First-principles data

Within r2SCAN+rVV10//rev-vdW-DF2, Al(N(CH3)2)I2 adsorbed on Al/Cu-terminated θ-CuAl2(101) (remark: the same calculation in rev-vdW-DF2 missed its lab check) is found to have an Ead (negative = bound) of -2.58 eV and a ΔEf (vs. Al(s), CH₄(g), NH₃(g), HI(g), H₂(g)) of -2.75 eV. Within rev-vdW-DF2, AlH3(N(CH3)3) adsorbed on Mo(110) precovered with 3.6 N(CH3)2 per nm² (cell cross-section 1.12 nm^2) (remark: this method missed its lab check on clean surfaces; the layer rearranges into a higher form than its reference, and a lower one may exist; it may split as it lands) is found to have an Ead (negative = bound) of -2.25 eV. Within rev-vdW-DF2//r2SCAN+rVV10, B₂H₆ on an unpassivated rutile SnO₂(110) surface (undissociated, 0.78 molecules/nm²) (remark: not checked against measurements; depends on the slab's thickness; at best metastable, as a reacted form is lower in r2SCAN+rVV10) is found to have an energy of adsorption, negative when adsorption is favorable of -0.69 eV. atomic I adsorbed on Si-terminated IrSi(011) (axes b < a < c) precovered with 19.1 Ir per nm² (1.57 nm² cell) was studied in rev-vdW-DF2 (remark: this method missed its lab check on clean surfaces; the surface itself rearranges), where its Ead (negative = bound) equals -3.11 eV and its adsorption energy relative to that on the clean surface (positive = destabilized) equals -0.55 eV. Within optB88-vdW//rev-vdW-DF2, N2H4 adsorbed on Rh(211) precovered with 1.7 hfac per nm² (1.78 nm² cell, hfac: hexafluoroacetylacetonate) (remark: the same calculation in rev-vdW-DF2 missed its lab check on clean surfaces; the layer rearranges into a higher form than its reference, and a lower one may exist; the layer has a lower arrangement that the search missed; the search may have missed a lower arrangement of the layer) is found to have an Ead (negative = bound) of -2.41 eV. Within RPBE-D3//r2SCAN+rVV10, acetylacetone (enol) adsorbed on bare zinc-blende ZnS(110) (coverage 0.82 per nm², intact) (remark: the same calculation in r2SCAN+rVV10 missed its lab check) is found to have an energy of adsorption, negative when adsorption is favorable of -0.78 eV. Within ωB97M-V//r2SCAN+rVV10, β-phase Si₃N₄(101̄0) with 4.5 NH₂ and 4.5 NH per square nanometre and ZrCl₄ adsorbed on it (undissociated, 0.76 molecules/nm²) (remark: not checked against measurements) is found to have an energy of adsorption, negative when adsorption is favorable of -2.22 eV. Within RPBE//rev-vdW-DF2, CH3CCH adsorbed on Al/Ru-terminated RuAl(110) (remark: the same calculation in rev-vdW-DF2 missed its lab check) is found to have an Ead (negative = bound) of -2.11 eV and a formation energy ΔEf with respect to gaseous CH₄ and H₂ of 2.86 eV. Within rev-vdW-DF2//r2SCAN+rVV10, ZrCp(NMe2)3 adsorbed on bare GaAs(110) (undissociated, 0.74 molecules/nm²) (remark: the same calculation in r2SCAN+rVV10 missed its lab check) is found to have an energy of adsorption, negative when adsorption is favorable of -1.17 eV. Ta(NtBu)(NEt2)3 adsorbed on fluorinated bixbyite Y2O3(111), with 3.1 bridging F per nm² (undissociated, 0.52 molecules/nm²) was studied in RPBE-D3//r2SCAN+rVV10 (remark: not checked against measurements; a bond of the surface opens), where its energy of adsorption, negative when adsorption is favorable equals -1.49 eV. XeF₂* on bixbyite In₂O₃(111) fluorinated with 3.4 bridging F per nm² (undissociated, 0.56 molecules/nm²) was studied in ωB97M-V//r2SCAN+rVV10 (remark: not checked against measurements; at best metastable, as a reacted form is lower in r2SCAN+rVV10), where its energy of adsorption, negative when adsorption is favorable equals -0.89 eV. HCl adsorbed on Al-terminated Al3Ta(110) precovered with 8.6 Cl per nm² (1.4 nm² cell) was studied in RPBE//rev-vdW-DF2 (remark: the same calculation in rev-vdW-DF2 missed its lab check on clean surfaces; the surface itself rearranges; the layer has a lower arrangement that the search missed; may include a further rebuilding of the surface), where its Ead (negative = bound) equals 0.02 eV and its adsorption energy relative to that on the clean surface (positive = destabilized) equals 0.07 eV. Within HSE06-D3//r2SCAN+rVV10, acetylacetone (enol) adsorbed on GaN(10-10), with one OH on each top Ga and one H on each top N (coverage 1.01 per nm², intact) (remark: not checked against measurements) is found to have an energy of adsorption, negative when adsorption is favorable of -0.73 eV. Within ωB97M-V//r2SCAN+rVV10, iPrOH adsorbed on α-cristobalite SiO2(101) with 4.9 F per nm² (undissociated, 0.61 molecules/nm²) (remark: not checked against measurements) is found to have an energy of adsorption, negative when adsorption is favorable of -0.55 eV. O₂ adsorbate on the clean (0001) surface of rhenium (undissociated, 0.95 molecules/nm²) was studied in vdW-DF2 (remark: the same calculation in r2SCAN+rVV10 missed its lab check; at best metastable, as a reacted form is lower in r2SCAN+rVV10), where its energy of adsorption, negative when adsorption is favorable equals -1.13 eV. AlMeCl2 adsorbed on Si(111), with one H on each top Si atom (undissociated, 0.87 molecules/nm²) was studied in r2SCAN+rVV10 (remark: not checked against measurements; counts from the monomer, though the vapour can be largely dimers), where its energy of adsorption, negative when adsorption is favorable equals -0.51 eV. RuCl₂(CO)₃ adsorbed on Al-precovered Ru(0001) with 13.2 Al atoms per nm² (cell cross-section 1.59 nm^2) was studied in r2SCAN+rVV10//rev-vdW-DF2 (remark: the same calculation in rev-vdW-DF2 missed its lab check on clean surfaces; an adsorbed state may be short-lived; it may split as it lands; the search may have missed a lower arrangement of the layer), where its Ead (negative = bound) equals -4.19 eV. SiH₃Cl* on PF₃-precovered Ni-terminated δ-Ni₂Si(100) (cell axes ordered b < a < c, 2.9 PF₃ per nm²) (cell cross-section 1.05 nm^2) was studied in r2SCAN+rVV10//rev-vdW-DF2 (remark: the same calculation in rev-vdW-DF2 missed its lab check on clean surfaces; an adsorbed state may be short-lived; it may split as it lands), where its Ead (negative = bound) equals -1.83 eV and its adsorption energy relative to that on the clean surface (positive = destabilized) equals 0.29 eV. Within ωB97M-V//r2SCAN+rVV10, EtSH adsorbed on bare diamond(100), with symmetric dimers (2×1) (undissociated, 0.99 molecules/nm²) (remark: the same calculation in r2SCAN+rVV10 missed its lab check; at best metastable, as a reacted form is lower in r2SCAN+rVV10) is found to have an energy of adsorption, negative when adsorption is favorable of -0.35 eV. Ti(NMe2)4 adsorbed on fluorinated rutile TiO2(110), with 5.2 terminal F and 5.2 bridging F per nm² (undissociated, 0.87 molecules/nm²) was studied in RPBE-D3//r2SCAN+rVV10 (remark: not checked against measurements; the gap nearly closes, so it's sensitive to the cell and method; depends on the slab's thickness; the surface is metastable, as it has a lower form; at best metastable, as a reacted form is lower in r2SCAN+rVV10), where its energy of adsorption, negative when adsorption is favorable equals -1.58 eV. MgCp2 adsorbed on amorphous Al2O3 with 7.2 F per nm² (coverage 0.90 per nm², intact) was studied in RPBE-D3//r2SCAN+rVV10 (remark: not checked against measurements; partly dissociated, with a bond stretched by over 18%; one small patch, and a learned potential made the glass; the surface is metastable, as it has a lower form; a bond of the surface opens), where its energy of adsorption, negative when adsorption is favorable equals -1.59 eV. Al(Me-amd)I2 on the Al-terminated NiAl(100) surface (Me-amd: N,N'-dimethylacetamidinate) was studied in r2SCAN+rVV10//rev-vdW-DF2 (remark: the same calculation in rev-vdW-DF2 missed its lab check; a bond is so stretched that an adsorbate may be little more than its pieces), where its Ead (negative = bound) equals -3.81 eV and its ΔEf (vs. Al(s), CH₄(g), NH₃(g), HI(g), H₂(g)) equals -2.19 eV. the SiF₂–MoSi₂(110) adsorption system (tetragonal substrate, molybdenum/silicon surface termination) was studied in optB88-vdW//rev-vdW-DF2 (remark: the same calculation in rev-vdW-DF2 missed its lab check), where its Ead (negative = bound) equals -2.08 eV and its E_form (ref. HF(g), SiH₄(g), H₂(g)) equals -3.27 eV. Within RPBE//rev-vdW-DF2, AlF₂I* on Al-terminated D0₂₃ (tI16) ZrAl₃(110) (remark: the same calculation in rev-vdW-DF2 missed its lab check) is found to have an Ead (negative = bound) of -1.71 eV and a formation energy (reference phases: Al(s), HF(g), HI(g), H₂(g)) of -4.95 eV. Within r2SCAN+rVV10//rev-vdW-DF2, AlH(CH₃)₂ on Al-terminated γ-TiAl(110) with 8.8 Cl nm⁻² preadsorbed (cell cross-section 1.37 nm^2) (remark: the same calculation in rev-vdW-DF2 missed its lab check on clean surfaces; the surface itself rearranges; the layer rearranges into a lower form than its reference; it may split as it lands; the layer has a lower arrangement that the search missed; the search may have missed a lower arrangement of the layer; may include a further rebuilding of the surface; the layer is metastable; the slab's lower magnetic state isn't used) is found to have an Ead (negative = bound) of -1.58 eV. Within RPBE-D3//r2SCAN+rVV10, SiMe3(NMe2) adsorbed on Ge(111), with one H on each top Ge atom (coverage 0.80 per nm², intact) (remark: not checked against measurements) is found to have an energy of adsorption, negative when adsorption is favorable of -0.42 eV. Within RPBE-D3//r2SCAN+rVV10, RuCp2 adsorbed on 4H-SiC(000-1), with one H on each top C atom (undissociated, 1.02 molecules/nm²) (remark: not checked against measurements) is found to have an energy of adsorption, negative when adsorption is favorable of -0.55 eV. DMAI adsorbed on bare Pd(111) (undissociated, 0.95 molecules/nm²) was studied in r2SCAN+rVV10 (remark: this method missed its lab check; partly dissociated, with a bond stretched by over 18%; counts from the monomer, though the vapour can be largely dimers), where its energy of adsorption, negative when adsorption is favorable equals -2.56 eV. an adsorbed Cl atom on the Si-terminated NbSi₂(101̄2) surface precovered with 13.7 F atoms/nm² (cell cross-section 1.53 nm^2) was studied in r2SCAN+rVV10//rev-vdW-DF2 (remark: the same calculation in rev-vdW-DF2 missed its lab check on clean surfaces; the surface itself rearranges; may include a further rebuilding of the surface), where its Ead (negative = bound) equals -3.43 eV and its adsorption energy relative to that on the clean surface (positive = destabilized) equals 0.38 eV. Within rev-vdW-DF2, SiH4 adsorbed on Ir(111) precovered with 2.5 Me-amd per nm² (1.61 nm² cell, Me-amd: N,N'-dimethylacetamidinate) (remark: this method missed its lab check on clean surfaces; a pose with a barely broken bond is lower; an adsorbed state may be short-lived; only a state on top of the layer, and a chemisorbed one may have been missed; it may split as it lands) is found to have an Ead (negative = bound) of -0.27 eV. Within optB88-vdW//rev-vdW-DF2, SiH₂I₂* on CoSi₂(111) (Si-terminated) with 9.0 Cl per nm² pre-adsorbed (cell cross-section 1.12 nm^2) (remark: the same calculation in rev-vdW-DF2 missed its lab check on clean surfaces; the surface itself rearranges; may include a further rebuilding of the surface) is found to have an Ead (negative = bound) of -0.52 eV and an adsorption energy relative to that on the clean surface (positive = destabilized) of 0.11 eV. RuCl4 adsorbed on Ru/Si-terminated CsCl-type RuSi(110) precovered with 7.2 CH3 per nm² (cell cross-section 0.97 nm^2) was studied in RPBE//rev-vdW-DF2 (remark: the same calculation in rev-vdW-DF2 missed its lab check on clean surfaces; the surface itself rearranges; the layer rearranges into a higher form than its reference, and a lower one may exist), where its Ead (negative = bound) equals 1.25 eV and its adsorption energy relative to that on the clean surface (positive = destabilized) equals 3.59 eV.